DFT results

Q: What does r²SCAN give for Ni2NbGa (P63/mmc)?
A: The magnetic moment at the Ni site is 0.08 μB.

Task: estimate the r2SCAN+U result for monoclinic CeCrBO5 (C2/c).
Answer: magnetic moment at the Ce site 0.18 μB and magnetic moment at the Cr site 2.25 μB